- MgTiCu4In2 [P4/mmm], neutral In-on-Cu antisite, 32-atom cell, from the pure elements: PET-OMat-S (machine-learned potential) ΔEf 1.3 eV
- RhPdAs [#129], (100)-oriented surface, 7.7 Å film: r2SCAN surface energy 1.4 J/m2
- RhNiCu2 [#12], (010)-oriented surface, 6.4 Å film: HSE06 (remark: doubtful) work function 4.4 eV
- AcScTeO6 [#149], (11-20)-oriented surface, 8.0 Å film: HSE06 surface energy 1.3 J/m2
- Sr4MgIn3 [#166]: r2SCAN volumetric mass density 4.396 g/cm³, ⟨dNN⟩ 3.491 Å, unit cell dimension a 5.769 Å, lattice parameter c 28.28 Å, average bond length from Sr to its 8 closest atoms 3.535 Å
- Hf2Ni2Zn3 [#12], (100)-oriented surface, 8.2 Å film: PBEsol calculated bandgap energy 0.0 eV
- TaSn3S7Se [#156], neutral Se_Sn defect (site 3 of 3), 36-atom cell: rev-vdW-DF2 electronic DOS in a window of about ±0.4 eV centered on the Fermi energy 0.212 states/eV per atom
- Co2C [#58]: HISS electronic DOS in a window of about ±0.4 eV centered on the Fermi energy 0.463 states/eV per atom
- Cd4Zn2S5Te [#156], neutral V_S defect (site 2 of 5), 36-atom cell: DSH calculated widest gap in the density of states around EF 1.589 eV, calculated energy of the lowest unoccupied state relative to the highest occupied state 1.589 eV
- GeSeTe [#25]: PBEsol+D3 (remark: doubtful: it includes the strain energy of another functional's geometry) formation energy per atom -0.1 eV atom⁻¹
- Zn2SiO4 [I-42d], Ru substituting for Zn, 1 in 16: HSE06 (remark: doubtful: two programs disagree under PBEsol) largest single-site spin moment (m_max) 1.385 μ_B
- ScNbCo2Sb2 [#31], (010)-oriented surface, 8.4 Å film: SOGGA E_vac − E_VBM 4.3 eV
- Al4Te5S [#8]: PET-OMat-S (machine-learned potential) volume 34 A^3/atom
- Sc2HfZn6 [#191]: r2SCAN+SOC volume 17 A^3/atom
- Zr3Ir2AuAl3 [#189], (10-10)-oriented surface, 18.9 Å film: r2SCAN calculated bandgap energy 0.0 eV
- TiRu2NiAl2 [#99]: PBEsol volume 13 A^3/atom
- andalusite-type Al2GeO5: PBEsol+D3(BJ) harmonic average of the effective mass of holes over crystal directions 2.739 m₀
- SnSi5 [#36], In_Si defect (site 2 of 5), 1 in 30: LDA electronic DOS in a window of about ±0.4 eV centered on the Fermi energy 0.102 states/eV per atom
- MgHfPtPd [#216], (110)-oriented surface, 9.1 Å film: HISS (remark: doubtful: it includes the strain energy of another functional's geometry) surface energy 1.5 J/m2
- TiMo3Si2C6 [P3m1], Zr substituting for Ti, 1 in 4: r2SCAN+SOC energy of substitution 0.6 eV
- MgRh2Ni [#119]: OFR2 calculated bandgap energy 0.0 eV
- MgHfBi [#129]: HISS+SOC calculated bandgap energy 0.0 eV
- TiFeNiAl [#216], neutral V_Ni defect, 32-atom cell, from the pure elements: PBEsol ΔEf 1.4 eV
- Sc2AlNbO7 [#8], (010)-oriented surface, 8.9 Å film: HSE06 surface energy 1.2 J/m2
- SrMgPt2Zn [#119]: HSE06 electronic DOS in a window of about ±0.2 eV centered on the Fermi energy 0.305 states/eV per atom
- SrAl [#63], neutral C_i defect, 32-atom cell, Al-rich: HSE06 (remark: doubtful: it includes the strain energy of another functional's geometry) ΔEf 1.1 eV
- Ni2Au2In [#15], Hg_Au defect (next to 2 Au, 2 In and 6 Ni), 1 in 12: HSE06 electronic DOS in a window of about ±0.4 eV centered on the Fermi energy 0.384 states/eV per atom
- MgYCu [#57], In_Mg defect, 1 in 8: r2SCAN+SOC electronic DOS in a window of about ±0.4 eV centered on the Fermi energy 0.634 states/eV per atom
- HfZrS4 [#15], ultrathin sheet, 1 layer: HSE06+D3 ⟨dNN⟩ 2.540 Å, distance between the outermost atomic planes 2.878 Å, unit cell dimension a 6.311 Å, length of lattice vector b 7.287 Å
- Ag [Fm-3m], (311) surface, 8.6 Å film: r2SCAN+SOC electronic DOS in a window of about ±0.2 eV centered on the Fermi energy 0.304 states/eV per atom
- Li4Hf3TiRh4Pb4 [#215]: EV93 (remark: doubtful) harmonic average of the effective mass of holes over crystal directions 0.656 m₀
- La3YIn4 [#123], Ag_In defect (8-fold site), 1 in 16: r2SCAN energy of substitution 0.8 eV